When Zn_Sn in cassiterite (tin(IV) oxide) (charge -1, spin 1/2, about Cs symmetry, nucleus: Sn with 6 O at 2.02 to 2.09 Å, 4.82 Å from the atom with the most spin, mean of 2 alike) is calculated with HSE06 (remark: the isotropic part lacks core polarization), the principal ¹¹⁹Sn hyperfine value (smallest in size) is 11.5 MHz, the principal ¹¹⁹Sn hyperfine value (middle in size) is 14.1 MHz and the principal ¹¹⁹Sn hyperfine value (largest in size) is 14.1 MHz.
When the Sn_Zn–Ag_Zn pair in zinc monoxide (ZnO) (charge +2, spin 1/2, about C1 symmetry, nucleus: Sn with 5 O at 1.96 to 2.15 Å, part of the defect, 3.24 Å from the atom with the most spin) is calculated with HSE06 (remark: the isotropic part lacks core polarization), the principal ¹¹⁹Sn hyperfine value (smallest in size) is 26.0 MHz, the principal ¹¹⁹Sn hyperfine value (middle in size) is 26.1 MHz and the principal ¹¹⁹Sn hyperfine value (largest in size) is 27.9 MHz.
When B on C's site next to Sn on C's site in C in Fd-3m (charge 0, spin 1/2, about C3v symmetry, nucleus: Sn with 6 C at 1.89 to 2.56 Å and 1 B at 1.94 Å, part of the defect, 1.94 Å from the atom with the most spin) is calculated with HSE06 (remark: the isotropic part lacks core polarization), the principal ¹¹⁹Sn hyperfine value (smallest in size) is -1028 MHz, the principal ¹¹⁹Sn hyperfine value (middle in size) is -1028 MHz and the principal ¹¹⁹Sn hyperfine value (largest in size) is -2339 MHz.